DFT results

According to r2SCAN+U, RbEu2Br5 in I4/mcm, no. 140 has a paramagnetic Curie–Weiss temperature of 7.4 K.

At the r2SCAN level, Ni5O6 in C2/m, no. 12 shows a paramagnetic Curie–Weiss temperature of -256 K.